- AlCo₄Fe in #156, (0001) surface: r²SCAN surface energy 2.44 J/m²
- La₃₂SiN₃₁ in #221, (1 0 0) surface: r²SCAN surface energy 0.57 J/m²